| Crystal | System | Functional | Remark | Result |
|---|---|---|---|---|
| otherwise H-covered Si(001)-2×1 | reaction SnH3* + H* → SnH2* + H2(g) (elimination from an adsorbed fragment; the group's H leaves with the other site's H) at the two atoms of one dimer (Si-SnH3 and Si-H), 2.36 nm² cell | HSE06-D3(BJ)//r²SCAN+rVV10 | its k-points omit Γ, so the gap may be too wide; the path's product lies well above the lowest | calculated E_gap (thin slab, incl. surface states, after reaction, any gas product removed) 1.57 eV; top of the slab's occupied states referenced to vacuum after the step once any gaseous product has left -5.33 eV; slab ε_LUMO referenced to the vacuum level (after the step, any evolved gas removed) -3.76 eV |
| bare β-Si3N4(10-10) | etch step CCl4(g) → CCl3 (near the surface, with no covalent bond to it) + Cl (on 1 Si), with the surface's N-Si and N-Si parted (CCl4 breaking its C-Cl bond), 1.32 nm² cell | HSE06-D3(BJ)//r²SCAN+rVV10 | a lower product lies off this path; its electronic state is in doubt | calculated E_gap (thin slab, incl. surface states, products adsorbed) 0.86 eV |
| AlN (000-1) surface, H-covered | reaction SiH2Cl2(g) + H* → SiH2Cl* + HCl(g) (exchange with a surface group; the molecule's Cl atom bonds to the surface group's H atom, and the rest of the molecule stays on the surface) at a surface N atom, three-quarter H coverage of the outermost atoms, 1.00 nm² cell | HSE06-D3(BJ)//r²SCAN+rVV10 | its k-points omit Γ, so the gap may be too wide | calculated HOMO–LUMO gap of the thin slab before reaction (including surface states) 4.06 eV; highest occupied level of the slab relative to the vacuum level before the reaction -4.77 eV; slab LUMO energy relative to vacuum before the reaction step -0.71 eV; calculated thin-slab band gap with surface states for the activated complex 4.82 eV; calculated E_gap (thin slab, incl. surface states, after reaction, any gas product removed) 4.45 eV; top of the slab's occupied states referenced to vacuum after the step once any gaseous product has left -5.34 eV |
| Ge(100)-(2×1), with one H on each dimer atom | etch step (*Ge)2(*GeH)Ge(OH) + H2O(g) + H2O(g) → (*Ge)2Ge(OH)2 + *GeH2 + H2O(g) (H2O breaking the Ge-Ge dimer bond, with a second H2O as the proton's relay), 1.28 nm² cell | HSE06-D3(BJ)//r²SCAN+rVV10 | its k-points omit Γ, so the gap may be too wide | calculated HOMO–LUMO gap of the thin slab before the step, including surface states 1.75 eV; highest occupied level of the slab relative to the vacuum level before reaction -5.12 eV; lowest unoccupied level of the slab relative to the vacuum level before reaction -3.37 eV; calculated gap between the highest occupied and lowest unoccupied levels of the thin slab, surface states included, after the step and loss of any gaseous product 1.81 eV; top of the slab's occupied states relative to vacuum at the end of the step, with any evolved gas removed -5.15 eV; position of the slab's lowest empty electronic level after the step and loss of any gaseous product (vacuum level set to zero) -3.34 eV |
| α-cristobalite SiO2(101) with 4.9 single silanols per nm² | reaction O-H* + O-Sn(NMe2)3* → (O)2Sn(NMe2)2* + HNMe2 (later ligand exchange; following O-H* + Sn(NMe2)4 → O-Sn(NMe2)3* + HNMe2; the grafted Sn is bonded to one O of the surface), 1.63 nm² cell | HSE06-D3(BJ)//r²SCAN+rVV10 | - | calculated HOMO–LUMO gap of the thin slab before reaction (including surface states) 4.55 eV; highest occupied level of the slab relative to the vacuum level before the reaction -5.78 eV; slab LUMO energy relative to vacuum before the reaction step -1.24 eV; calculated E_gap (thin slab, incl. surface states, after reaction, any gas product removed) 4.42 eV; top of the slab's occupied states referenced to vacuum after the step once any gaseous product has left -6.17 eV; slab ε_LUMO referenced to the vacuum level (after the step, any evolved gas removed) -1.74 eV |
| H/Si0.5Ge0.5(100)-(2×1) at a coverage of one H on each dimer atom | etch step H(g) → H (on the site's neighbour Si), with none of the surface's bonds parted (the first reaction of H• near the Si-Si back bond of (*Si)2SiH2; once the site has reacted with 1 H2), near the site: one Si that starts bonded to Si at 2.35, Si at 2.36, Si at 2.39 and Ge at 2.41 Å, 1.22 nm² cell | r²SCAN+rVV10 | its k-points omit Γ, so the gap may be too wide; one random arrangement of the alloy | calculated HOMO–LUMO gap of the thin slab before the step, including surface states 1.76 eV; calculated E_gap (thin slab, incl. surface states, products adsorbed) 0.50 eV |